First-principles data

diffusion of the pair of substitutional C and a vacancy on Si sites along the coincidence interface of tetragonal WSi2(110) with Ti-terminated TiN(111), surface cell ratio 4:9, misorientation 0.2°, ε1 = 1.2% and ε2 = 0.4% in TiN / DFT-PBEsol (remark: the same calculation in r2SCAN missed its lab check; an idealized interface) / energy change on moving the defect from bulk WSi2 to the boundary (negative if energetically favourable) -1.22 eV